First-principles data

Formula & Space group & Theory & Calculated band gap [eV] \\
\hline
Cd$_3$MgSTe$_3$ & P3m1 & DFT (r2SCAN) & 1.31 \\